- amorphous In-Ga-Zn oxide (In:Ga:Zn = 2:1:2), O atom (bonded to 1 In and 2 Ga; 2.70 Å from the defect) at an O vacancy (charge 0; the missing O was bonded to 2 Ga and 1 Zn; nearest metals Ga at 1.3 Å, Zn at 1.9 Å, Ga at 2.7 Å, Zn at 2.8 Å and In at 3.4 Å): r²SCAN (remark: such values missed their lab check; a learned potential made the glass; includes a lasting rearrangement of the glass) ¹⁷O QCC (C_Q) 5.82 MHz, electric-field-gradient (EFG) asymmetry η 0.63
- oxygen-vacancy–hydrogen complex near the interface of a-Al2O3-capped β-Ga2O3(-201), a-Al2O3 side of interface 1, d = 5.0 Å: r²SCAN (remark: one site in one model; the passivant doesn't stay bonded at the defect; the same calculation in HSE06 missed its lab check) Fermi-level position of the +3/+1 charge-state crossover above the β-Ga2O3 VBM 2.21 eV
- clean monoclinic HfO2(-111) surface, band of the rock of CH3 bonded to Si (the 2nd highest in wavenumber of 3 such; one mode per cell) at the reacting site after the step SiMe2(NMe2)2 → SiMe2(NMe2)* + NMe2*, 1.3 nm² supercell: r2SCAN+rVV10 (remark: not checked against measurements; the product may have lower forms) IR intensity per cell from the dynamic dipole normal to the surface 0.0 km/mol
- bilayer of HfSSe (S-Hf-Se from the bottom) on HfSSe (Se-Hf-S from the bottom) in AcB CaB stacking, stacking notation starts at the bottom, capitals mark anions: rev-vdW-DF2 with spin-orbit coupling (remark: not checked against measurements) average electrostatic potential at the top-layer atoms relative to the bottom-layer atoms -18.2 mV
- the reaction Ru(hfac)2(CO)2* → Ru(hfac)2(CO)* + CO* on Ru(0001) precovered with 12.6 Si per nm², 1.59 nm² cell, hfac: hexafluoroacetylacetonate: harmonic transition-state theory on rev-vdW-DF2 (remark: this method missed its lab check on clean surfaces' barriers; the layer has a lower arrangement that the search missed; the surface itself rearranges; the search may have missed a lower arrangement of the layer; may be too fast, as any rise to the separated fragments isn't counted) log10 of the reactive uptake coefficient per gas-surface collision at T = 300 °C -5.6
- rutile GeO2 (P42/mnm), Ni on Ge's site: HSE06 (remark: this method missed its lab check on levels) full width at half maximum of the emission band at 300 K for hole capture at charge -2 0.71 eV
- 4H-SiC (P63mc), Ti on Si's site next to a vacancy of Si, on the hexagonal site of Si and the quasi-cubic site of Si, net spin 3 μB at charge -1 and 2 μB at charge -2: r²SCAN (remark: the same atoms are lower as another defect; the spin is unsure; such energies were too low in their lab check) Eem for electron capture at q = -1 (vertical, if radiative) 0.59 eV, vertical electron photoionization energy of the defect in charge state -2 1.13 eV, vertical emission energy for radiative capture of a hole by the defect in charge state -2 1.47 eV, vertical excitation energy from the VBM to the defect level, initial charge state -1 2.02 eV
- clean Mo(110), one impact of a neutral 50 eV Ar atom, projectile launched perpendicular to the surface, aimed to miss one top-layer molybdenum atom by 1.56 Å and another by 1.68 Å, 0 K target, depths taken from the highest host atom, negative above it: r2SCAN molecular dynamics (remark: one trajectory, not a mean) projectile depth after 0.8 fs -3.92 Å, projectile depth after 5 fs -3.27 Å, projectile depth after 9.2 fs -2.62 Å, projectile depth after 13.4 fs -1.97 Å, projectile depth after 17.7 fs -1.32 Å, projectile depth after 22.4 fs -0.68 Å
- slab of Si(110) whose top-layer atoms are each capped with one H, etch step (*Si)(*SiH)2SiH + H2O2(g) → (*Si)(*SiH)SiH(OH) + *SiH(OH) (H2O2 breaking the Si-Si chain bond), 1.25 nm² supercell: r2SCAN+rVV10 (remark: its k-points omit Γ, so the gap may be too wide) HOMO level of the slab before the etch step (E_vac = 0) -5.31 eV, lowest unoccupied level of the slab relative to the vacuum level before reaction -3.23 eV, top of the slab's occupied states relative to vacuum at the end of the step, with any evolved gas removed -5.28 eV, lowest unoccupied orbital energy ε_LUMO of the slab relative to E_vac (post-step, any volatile product removed) -3.23 eV
- Si3N4 capped with SiO2, Si atom (bonded to 3 N at 1.76 to 1.78 Å; 1.8 Å from the defect's centre; 6.5 Å into the amorphous Si3N4 from the interface) at an N vacancy (charge -3; 6.2 Å into the amorphous Si3N4 from the interface) in a stack: HSE06 ΔSCF (remark: atoms' shifts narrowly missed their lab check; one small model of the interface; not converged with the cell's size; the frozen core made Si's shifts 12% too large in test molecules) XPS binding-energy shift of Si 2p from the same atom's defect-free value -3.15 eV
- the aqueous reaction H2O2 + SiF(OH)2(GeH3) → H2O + SiF(OH)2(OGeH3), undissociated molecules at 1 mol/L in pure water, no explicit solvent: r2SCAN-D4/SMD//B3LYP-D4 (remark: checked against only a few measurements) ΔG of reaction (25 °C) -462.8 kJ mol⁻¹
- interstitial O near the interface of amorphous Al2O3 on amorphous In3GaZn2O8, 1.4 Å into the amorphous Al2O3 from interface 2, bonded to 1 Al + 2 O at charge +2, bonded to 3 Al + 1 In at charge -2: HSE06 (remark: one site in one model; shallow levels aren't counted; includes a wider rearrangement of the stack) thermodynamically stable charge state with EF at the valence band maximum of amorphous In3GaZn2O8 1 e, stable charge state with the Fermi level at the conduction band minimum of a-In3GaZn2O8 -2 e
- clean m-ZrO2(-111), Cl atom (bonded to 2 Zr of the surface) of reacted SiMeCl3 (split into CH3Cl2Si (on O and Zr) and Cl (on Zr)), surface concentration Γ = 0.75 nm⁻²: r2SCAN+rVV10 (remark: other products may be lower) d_min(Cl_ads–Zr_surf) 2.64 Å, maximum Cl–Zr bond distance to the substrate 2.93 Å, Δz above the uppermost heavy atom of the adsorbate-free surface 0.9 Å
- hexagonal 2H-MoS2 (P63/mmc) with Mo sites 4.17% occupied by Sn (7.7×10²⁰ dopants/cm³), 3D bulk layered phase, charge-neutral ordered dopants, undoped r2SCAN+rVV10 cell, mm2 dopant site, no spin-orbit: LAK on r2SCAN+rVV10 geometries (remark: not checked against measurements; another form is close in energy, and other methods may prefer it; the valence band edge is ill-defined) calculated mean energy of the majority-spin in-gap impurity band above the valence band maximum 0.93 eV, calculated E_min − E_VBM for the majority-spin impurity band in the gap 0.68 eV, calculated upper edge of the majority-spin impurity band in the gap, measured from the valence band maximum 1.04 eV, electron occupancy of the in-gap impurity band in the majority-spin channel 0.0 %, weight of the majority-spin in-gap impurity states on the Sn site 0.0 %, fraction of the majority-spin in-gap impurity band localized on the nearest neighbors of Sn 4 %
- rutile magnesium difluoride, interstitial Pt atom: DD-RSH-CAM (remark: a lower state may be missing; spin-orbit coupling matters here, and is left out; less sure for a partly filled d or f shell; the host's gap may be too wide; this method missed its lab check) (3+/2+) level relative to the valence band maximum 5.26 eV, (3+/2+) level's depth below the conduction band minimum 8.95 eV, (2+/1+) level relative to the valence band maximum 7.24 eV, (2+/1+) level's depth below the conduction band minimum 6.97 eV, (1+/0) level relative to the valence band maximum 9.21 eV, (1+/0) level's depth below the conduction band minimum 5.00 eV
- the aqueous cleavage of the Ge-N bond of GeF3-NH2 (a cluster model of the oxidised surface of a nitride of Ge) by water, 3 further explicit waters, in pure water, associative path: PBE0-D3(BJ)/SMD//B3LYP-D4 (remark: this method missed its lab check) activation free energy at 25 °C (largest rise from the reactants or any earlier minimum) 75.8 kJ mol⁻¹, log10(k_Eyring/s⁻¹) per bond at 25 °C in pure water -0.5